HSE06@PBE run on Sn2S3Se (P3m1), at 1 GPa finished: theoretical smallest direct gap = 1.684 eV
EAM (force field) run on CuAl3 (R-3m), ε_biax = +1.5% in the (11-20) plane finished: volume = 14.6 Å³ per atom